When an O vacancy near the interface of monoclinic ZrO2(001) on amorphous SiO2 (2.6 Å into the monoclinic ZrO2 from interface 2, at a site bonded to 4 Zr) is calculated with DFT-HSE06 (remark: one site in one model; shallow levels aren't counted), the stable charge with the Fermi level at the VBM of monoclinic ZrO2 is 2 e and the stable charge with the Fermi level at the CBM of monoclinic ZrO2 is 0.00 e.